DFT results

Within HSE06, CoNiCuSn2 [No. 156] is found to have a lowest q = 0 optical phonon frequency ν_opt (minus sign if imaginary) of 114.7 cm^-1.